Simulation summary

GGA-PBEsol predicts that FLiSeSr (P4/nmm) has a single-crystal elastic constant C33 of 68.61 GPa, a single-crystal elastic constant C44 of 35.55 GPa, a polycrystalline Poisson's ratio ν (Hill average) of 0.240, a polycrystalline longitudinal sound velocity of 4.608 km/s, an isotropic aggregate V_S of 2.696 km/s and a Debye characteristic temperature from elastic data of 335.9 K.
r2SCAN meta-GGA predicts that TaPt2Al5 (I4/mmm) has a single-crystal elastic constant C33 of 183.0 GPa, a single-crystal elastic constant C44 of 90.78 GPa, a polycrystalline Poisson's ratio ν (Hill average) of 0.273, a polycrystalline longitudinal sound velocity of 5.172 km/s, an isotropic aggregate V_S of 2.891 km/s and a Debye characteristic temperature from elastic data of 386.0 K.
GGA-PBEsol gives CsLaS2 (P6_3/mmc) a single-crystal elastic constant C33 of 67.00 GPa, a single-crystal elastic constant C44 of 19.63 GPa, a polycrystalline Poisson's ratio ν (Hill average) of 0.276, a polycrystalline longitudinal sound velocity of 3.916 km/s, an isotropic aggregate V_S of 2.178 km/s and a Debye characteristic temperature from elastic data of 228.9 K.
GGA-PBEsol gives Mg3BN3 (P4/mmm) a single-crystal elastic constant C33 of 271.3 GPa, a single-crystal elastic constant C44 of 21.07 GPa, a polycrystalline Poisson's ratio ν (Hill average) of 0.313, a polycrystalline longitudinal sound velocity of 8.232 km/s, an isotropic aggregate V_S of 4.297 km/s and a Debye characteristic temperature from elastic data of 650.7 K.